tetragonal gallium aluminum antimonide (GaAlSb₂) (P4̄m2) / HSE06@PBE / calculated band gap: 1.04 eV
hexagonal V₅BGe₃ (P6₃/mcm) / PBE / formation energy: -0.46 eV per atom
SrCaTi2O6 (I-42m) / MACE-MPA-0 (machine-learned potential) / volume: 11.9 Å³ per atom
trigonal Ga₃P₂As (P3m1), at 8 GPa / PBEsol / lattice constant a: 3.789 Å / lattice constant c: 9.282 Å / density: 4.979 g/cm³ / mean distance to the nearest neighbour: 2.304 Å / shortest distance from Ga to its first shell of neighbours: 2.288 Å / longest distance from Ga to its first shell of neighbours: 2.375 Å